hexagonal ordered Ta$_{0.5}$Nb$_{0.5}$N (P$\bar{6}$m2, No. 187), +2% biaxial strain parallel to (11$\bar{2}$0) | DFT-PBE | lowest optical phonon frequency at Γ (imaginary shown as negative): 129.8 cm^-1
tetragonal ordered PbHf$_{0.5}$Ti$_{0.5}$O$_3$ (P4/mmm, No. 123) | DFT-PBE | lowest optical phonon frequency at Γ (imaginary shown as negative): -221.2 cm^-1
tetragonal ordered In$_{1.5}$Ga$_{0.5}$AsBi (P$\bar{4}$m2, No. 115), constrained to the In$_3$GaAs$_2$Sb$_2$ lattice | DFT-PBE | lowest optical phonon frequency at Γ (imaginary shown as negative): 16.06 cm^-1
rutile (titanium dioxide), +2.25% biaxial strain parallel to (001) | WC | lowest optical phonon frequency at Γ (imaginary shown as negative): -55.15 cm^-1
rhombohedral Cd$_2$PI (R3m, No. 160), +1.5% equibiaxial strain in (0001), other strain components zero | PET-OMat-S+D3(BJ) (machine-learned potential) | lowest optical phonon frequency at Γ (imaginary shown as negative): 30.79 cm^-1
tetragonal Sr$_2$PbNbO$_6$ (P4/mmm, No. 123) | SevenNet-0 (machine-learned potential) | lowest optical phonon frequency at Γ (imaginary shown as negative): -171.3 cm^-1
trigonal Si$_3$CSn$_2$ (P3m1, No. 156) | PET-OMat-S (machine-learned potential) | lowest optical phonon frequency at Γ (imaginary shown as negative): 52.75 cm^-1
MgNi2O3 (P-3m1) | rigid-ion Morse (force field) | lowest optical phonon frequency at Γ (imaginary shown as negative): 149.1 cm^-1
trigonal BAlAsBi (P3m1, No. 156) | SevenNet-l3i5 (machine-learned potential) | lowest optical phonon frequency at Γ (imaginary shown as negative): 68.30 cm^-1
WNbTe4 (P-6m2, No. 187) | vdW-DF | lowest optical phonon frequency at Γ (imaginary shown as negative): 20.16 cm^-1
tetragonal lithium aluminate (P4$_1$2$_1$2, No. 92), +1.6% equibiaxial strain in (001), other strain components zero | DFT-PBEsol | lowest optical phonon frequency at Γ (imaginary shown as negative): 123.7 cm^-1 | mean high-frequency relative permittivity: 2.769 | long-wavelength index of refraction (isotropic average): 1.664 | double refraction (n$_e$ − n$_o$): -0.022 [lab value: unstrained LiAlO2 (γ, P41212): refractive index = 1.6197 (single crystal, at 633 nm, in the basal plane)]
monoclinic magnesium metasilicate (C2/m, No. 12), -3% biaxial strain parallel to (100) | rigid-ion Morse (force field) | lowest optical phonon frequency at Γ (imaginary shown as negative): 126.3 cm^-1
tetragonal arsenic pentafluoride (I4/m, No. 87) | PBE+D3(BJ) | lowest optical phonon frequency at Γ (imaginary shown as negative): -144.3 cm^-1 | mean high-frequency relative permittivity: 2.087 | long-wavelength index of refraction (isotropic average): 1.445 | double refraction (n$_e$ − n$_o$): 0.093
hcp cobalt (P6$_3$/mmc, No. 194), +1.2% biaxial strain parallel to (0001) | DFT-PBEsol | lowest optical phonon frequency at Γ (imaginary shown as negative): 160.0 cm^-1
cubic In$_4$Sb$_3$N (P$\bar{4}$3m, No. 215) | PET-OMat-S (machine-learned potential) | lowest optical phonon frequency at Γ (imaginary shown as negative): 43.40 cm^-1
rhombohedral YScAl$_2$P$_4$ (R$\bar{3}$m, No. 166) | PET-OMAD-S (machine-learned potential) | lowest optical phonon frequency at Γ (imaginary shown as negative): 42.88 cm^-1